Task: estimate the r²SCAN on HSE06 geometries result for a defect pair of a substitutional boron impurity and the silicon self-interstitial in diamond cubic silicon (charge 0, spin 1/2, about Cs symmetry, nucleus: Si with 1 B at 1.98 Å and 3 Si at 2.36 to 2.53 Å, part of the defect, 1.98 Å from the atom with the most spin) (remark: this charge is never the stable one).
Answer: net spin on the atom (in its Voronoi cell) 0.040 electrons